Compound  Symmetry  experiment  Theory  Theoretical minimum direct energy gap [eV]
orthorhombic Ga2S3  Imm2  Ga2S3 (Cc): band gap 3.2 eV  PBE0  3.449
monoclinic Ba4AsSe2Br  P2/m  -  r2SCAN  0.754